Computed values

| Formula | Case | Method | Remark | Result |
|---|---|---|---|---|
| amorphous Al2O3 with 7.2 F atoms/nm² | O atom (bonded to C, and to Al of the surface) of intact adsorbed hexafluoroacetylacetone (enol), coverage 0.90 per nm² | HSE06 ΔSCF on r2SCAN+rVV10 geometries | its lab check passed, but had no case like this; one small patch, and a learned potential made the glass; the surface is metastable, as it has a lower form | O 1s core ionization energy (relative to the vacuum level of the surface with no adsorbate, calibrated using one experimental peak) 539.36 eV; XPS chemical shift of O 1s from the substrate component 1.64 eV |
| fluorinated wurtzite-phase ZnO(10-10) carrying 11.9 F/nm² | surface O atom (bonded to 2 Zn, and to Ta of the adsorbate; 1.4 Å below the adsorbate-free surface's top heavy atom) beside reacted TaCl5 (split into Cl4Ta (on F, O and Zn) and Cl (on Zn)), coverage 0.75 per nm² | r2SCAN ΔSCF on r2SCAN+rVV10 geometries | its lab check passed, but had no case like this; the surface is metastable, as it has a lower form; other products may be lower | O 1s core ionization energy (relative to the vacuum level of the surface with no adsorbate, calibrated using one experimental peak) 538.30 eV; XPS chemical shift of O 1s from the substrate component 1.13 eV; O 1s initial-state shift vs. the substrate line 1.06 eV; O 1s XPS shift due to final-state effects, measured from the substrate's own peak 0.07 eV |
| Ge(100)-2×1 surface saturated with H–Ge–Ge–OH dimers, all oriented the same way within a row | surface O atom (bonded to C of the adsorbate; accepting an H bond from O; 0.6 Å above the adsorbate-free surface's top heavy atom) beside reacted CO (turned into CHO2 (with OH from the slab, on Ge)), coverage 0.78 per nm² | r2SCAN ΔSCF on r2SCAN+rVV10 geometries | other products may be lower; less sure, as electrons probably drifted into a level that the hole pulls down | O 1s core ionization energy (relative to the vacuum level of the surface with no adsorbate, calibrated using one experimental peak) 536.63 eV |
| bare monoclinic ZrO2(-111) | surface O atom (bonded to 2 Zr, and to Ga of the adsorbate; level with the adsorbate-free surface's top heavy atom) beside intact adsorbed GaEt3, coverage 0.75 per nm² | HSE06 ΔSCF on r2SCAN+rVV10 geometries | its lab check passed, but had no case like this | O 1s core ionization energy (relative to the vacuum level of the surface with no adsorbate, calibrated using one experimental peak) 534.65 eV; XPS chemical shift of O 1s from the substrate component -0.53 eV |
| hydroxylated monoclinic HfO2(-111), with 2.3 terminal OH and 2.3 bridging OH per nm² | O atom (in MoO2; bonded to Mo, and to Hf of the surface) of the adsorbed product of the step O-H* + O-MoO2Cl* → (O)2MoO2* + HCl (earlier: MoO2Cl2 binds at O-H and loses Cl as HCl), coverage 0.76 per nm² | PBEsol ΔSCF on r2SCAN+rVV10 geometries | its lab check passed, but had no case like this; the product may have lower forms | O 1s core ionization energy (relative to the vacuum level of the surface with no adsorbate, calibrated using one experimental peak) 535.41 eV; XPS chemical shift of O 1s from the substrate component 0.06 eV |
| clean (110)-oriented InP surface | O atom (bonded to P of the surface) of reacted N2O (split into N2 (with no bond to the surface) and O (on P)), coverage 0.68 per nm² | PBEsol ΔSCF on r2SCAN+rVV10 geometries | its lab check passed, but had no case like this; other products may be lower | O 1s core ionization energy (relative to the vacuum level of the surface with no adsorbate, calibrated using one experimental peak) 534.22 eV |
| non-crystalline InGaZnO4 carrying 6.9 OH per nm² of surface | surface O atom (bonded to H, and to Hf of the adsorbate; accepting an H bond from O, donating an H bond to O; 1.5 Å below the adsorbate-free surface's top heavy atom) beside the adsorbed product of the step O-H* + O-Hf(NMe2)3* → (O)2Hf(NMe2)2* + HNMe2 (earlier: Hf(NMe2)4 binds at O-H and loses NMe2 as HNMe2), coverage 0.86 per nm² | r2SCAN ΔSCF on r2SCAN+rVV10 geometries | its lab check passed, but had no case like this; one small patch, and a learned potential made the glass; the surface is metastable, as it has a lower form; the product may have lower forms | O 1s core ionization energy (relative to the vacuum level of the surface with no adsorbate, calibrated using one experimental peak) 535.22 eV; XPS chemical shift of O 1s from the substrate component 0.67 eV; O 1s initial-state shift vs. the substrate line -0.29 eV; O 1s XPS shift due to final-state effects, measured from the substrate's own peak 0.96 eV |
| adsorbate-free Cu (111) facet | O atom (bonded to C; O-C 1.14 Å) of intact adsorbed Ni(CO)4, coverage 1.14 per nm² | RPBE ΔSCF on r2SCAN+rVV10 geometries | its lab check passed, but had no case like this; a charge-transfer final state, so the main line may lie higher | O 1s binding energy (referenced to the Fermi level, calibrated to one measured line) 533.40 eV |
| hydroxylated hexagonal La2O3(0001) (10.0 OH/nm²) | surface O atom (bonded to H and 2 La, and to Al of the adsorbate; donating an H bond to O; 0.1 Å above the adsorbate-free surface's top heavy atom) beside the adsorbed product of the step O-AlMe(OiPr)* + H2O → O-Al(OH)(OiPr)* + CH4 (earlier: AlMe2(OiPr) monomer binds at O-H and loses Me as CH4), coverage 0.83 per nm² | r2SCAN ΔSCF on r2SCAN+rVV10 geometries | its lab check passed, but had no case like this; one of several forms of this termination; the surface is metastable, as it has a lower form; the product may have lower forms; a little less sure, as it converged slowly | O 1s core ionization energy (relative to the vacuum level of the surface with no adsorbate, calibrated using one experimental peak) 535.30 eV |
| silanol-terminated SiO2 (α-cristobalite, (101) face) with 4.9 single ≡Si–OH sites per nm² | O atom (in a molecule with no bond to the surface; bonded to C; one of 2 alike) of intact adsorbed RuCpEt(CO)2, coverage 0.61 per nm² | PBEsol ΔSCF on r2SCAN+rVV10 geometries | its lab check passed, but had no case like this | O 1s core ionization energy (relative to the vacuum level of the surface with no adsorbate, calibrated using one experimental peak) 539.06 eV; XPS chemical shift of O 1s from the substrate component 1.12 eV |
| adsorbate-free Ir (111) facet | O atom (in C3NiO3; bonded to C; O-C 1.16 Å; one of 2 alike) of the adsorbed product of the step Ni(CO)4 → Ni(CO)3* + CO*, coverage 0.98 per nm² | RPBE ΔSCF on r2SCAN+rVV10 geometries | its lab check passed, but had no case like this; the product may have lower forms | O 1s binding energy (referenced to the Fermi level, calibrated to one measured line) 531.29 eV |
| H-terminated Si(100)-(2×1) (one H per dimer atom) | O atom (in C5HCuF6O2; bonded to C and Cu; one of 2 alike) of the adsorbed product of the step Si-H* + Cu(hfac)2 → Si-Cu(hfac)* + Hhfac, coverage 0.85 per nm² | PBEsol ΔSCF on r2SCAN+rVV10 geometries | its lab check passed, but had no case like this; the product may have lower forms; less sure, as electrons probably drifted into a level that the hole pulls down | O 1s core ionization energy (relative to the vacuum level of the surface with no adsorbate, calibrated using one experimental peak) 536.37 eV |
| TiO2(001) (anatase, hydroxylated, terminal OH at 4.7 nm⁻²) | O atom (bonded to H and C, and to Ti of the surface) of intact adsorbed EtOH, coverage 0.78 per nm² | r2SCAN ΔSCF on r2SCAN+rVV10 geometries | the real surface's full reconstruction is left out | O 1s core ionization energy (relative to the vacuum level of the surface with no adsorbate, calibrated using one experimental peak) 539.21 eV; XPS chemical shift of O 1s from the substrate component 3.56 eV; O 1s initial-state shift vs. the substrate line 1.50 eV; O 1s XPS shift due to final-state effects, measured from the substrate's own peak 2.06 eV |
| bare TiN(100) | O atom (bonded to C and Si, and to Ti of the surface; O-C 1.41 Å, O-Si 1.83 Å, O-surface Ti 2.07 Å; one of 2 alike) of intact adsorbed Si(nPr)(OMe)3, coverage 0.56 per nm² | PBEsol ΔSCF on r2SCAN+rVV10 geometries | its lab check passed, but had no case like this; the hole is probably overscreened in this small cell | O 1s binding energy (referenced to the Fermi level, calibrated to one measured line) 532.72 eV |
| bare cubic TaN(100), distorted | O atom (bonded to C, and to Ta of the surface; one of 2 alike) of intact adsorbed CO2, coverage 0.65 per nm² | r2SCAN ΔSCF on r2SCAN+rVV10 geometries | its lab check passed, but had no case like this; the thin slab distorts; the surface is metastable, as it has a lower form; the slab is probably too thin, so it may be 0.4 eV off; a bond of the surface opens | O 1s binding energy (referenced to the Fermi level, calibrated to one measured line) 531.14 eV |
| clean β-Ga2O3(010) surface | surface O atom (bonded to 2 Ga, and to Al of the adsorbate; level with the adsorbate-free surface's top heavy atom) beside reacted AlMe3 (split into C2H6Al (on Ga and O) and CH3 (on Ga)), coverage 0.73 per nm² | HSE06 ΔSCF on r2SCAN+rVV10 geometries | its lab check passed, but had no case like this; the surface is metastable, as it has a lower form; other products may be lower | O 1s core ionization energy (relative to the vacuum level of the surface with no adsorbate, calibrated using one experimental peak) 536.79 eV; XPS chemical shift of O 1s from the substrate component 0.49 eV |
| bare MgO(100) | surface O atom (bonded to 3 Mg, and to Al of the adsorbate; 0.3 Å above the adsorbate-free surface's top heavy atom) beside the adsorbed product of the step AlMe3 → AlMe2* + Me*, coverage 0.71 per nm² | r2SCAN ΔSCF on r2SCAN+rVV10 geometries | its lab check passed, but had no case like this; the product may have lower forms | O 1s core ionization energy (relative to the vacuum level of the surface with no adsorbate, calibrated using one experimental peak) 534.29 eV; XPS chemical shift of O 1s from the substrate component 0.42 eV; O 1s initial-state shift vs. the substrate line 0.68 eV; O 1s XPS shift due to final-state effects, measured from the substrate's own peak -0.26 eV |
| bare 4H-SiC(11-20) | O atom (bonded to C, and to Si of the surface) of intact adsorbed acetic acid, coverage 0.93 per nm² | HSE06 ΔSCF on r2SCAN+rVV10 geometries | at best metastable, as a reacted form is lower | O 1s core ionization energy (relative to the vacuum level of the surface with no adsorbate, calibrated using one experimental peak) 536.74 eV |
| amorphous HfO2 sandwiched between TiN(001) electrodes | O atom (bonded to 3 Hf at 2.04 to 2.28 Å; 3.4 Å from the defect's centre; 5.2 Å into the amorphous HfO2 from the electrode's outer plane) at N on O's site (2.4 Å into the amorphous HfO2 from the electrode's outer plane) in a stack | r2SCAN ΔSCF | atoms' shifts narrowly missed their lab check; one small model of the interface; the stack has a lower, rebuilt form; includes a wider rearrangement of the stack; the oxide's binding energies are probably too high | O 1s BE (vs. EF, calibrated to one measured line) 531.25 eV |
| clean (110)-oriented RuAl surface | O atom (bonded to H and C, and to Ru of the surface) of intact adsorbed phenol, coverage 1.00 per nm² | PBEsol ΔSCF on r2SCAN+rVV10 geometries | its lab check passed, but had no case like this | O 1s binding energy (referenced to the Fermi level, calibrated to one measured line) 533.47 eV |